{"compound": "Ca3N2", "space_group": "R-3c", "system": "(01-12) surface, ending in Ca over N, from the bulk band edges", "method": "DFT-r2SCAN", "E_vac − E_VBM [eV]": 3.08}